Computed values

According to DFT (PBEsol), a neutral missing Al atom (12-fold site) in V<sub>2</sub>Al<sub>3</sub> [No. 12] (calculated in a cell of 30 atoms) has a density of states within about 0.4 eV of the Fermi level of 0.650 states/eV per atom.